DFT results

r2SCAN gives BaAg2ZnIn [Imm2] a density of states at the Fermi level of 0.46 per eV per atom.

r2SCAN gives intermetallic Ga3Sn5 [Cmmm] a density of states at the Fermi level of 0.45 per eV per atom.

r2SCAN gives Mg3Ni6Si5 [Pmmn] a density of states at the Fermi level of 0.50 per eV per atom.

r2SCAN predicts that Sc3PdIn3Ge2 [P-62m] has a density of states at the Fermi level of 0.49 per eV per atom.